trigonal C4Hf2MoSi (space group P3m1, No. 156)
functional: DFT-PBEsol
unit-cell parameter a: 3.322 Å
lattice constant c: 11.25 Å

IrPt2Ni5Si4 (space group P3m1), Ag substituting for Ni (next to 4 Ni, 3 Pt and 3 Si), 20% Ag
functional: DFT-PBE
unit-cell parameter a: 3.961 Å
lattice constant c: 11.68 Å
average nearest-neighbor distance at the 10-coordinate dopant site: 2.746 Å
per-atom volume change ΔV/V_0: 4.005 %